First-principles data

We ran DFT-PBE on Ag5In3O4 (Pm) and found that its mean distance d_avg of the 2 nearest atoms from the Ag site is 2.228 Å.